* NiPd3Au2Zn2 in Fmmm: DFT (r2SCAN) mean distance from Pd to its 12 nearest neighbours 2.750 Å
* L10 IrV in P4/mmm, no. 123, W-for-vanadium substitution (W(V)), site fraction 1/16: DFT (r2SCAN) substitution energy 0.61 eV
* BiYO4 in P2/c, no. 13, S-for-O substitution (S(O)) (next to 1 Bi and 2 Y), site fraction 1/16: DFT (r2SCAN) calculated widest gap near the Fermi level 2.717 eV, calculated gap between filled and empty levels 0.700 eV
* HfVCo4 in F-43m, Sc substituting for Hf, 1 in 4: DFT-PBEsol substitution energy 0.34 eV
* WTi2B2 in P4/mbm, no. 127: hybrid DFT (HSE06) calculated band gap 0.00 eV
* Sn2Sr3GeF18 in R32, no. 155: hybrid DFT (HSE06) volume 16.9 Å³/atom
* SrMg4 in I4/m: DFT (r2SCAN) formation energy 0.01 eV/atom
* GaScSi2O7 in C2, no. 5: hybrid DFT (HSE06) formation energy -2.91 eV/atom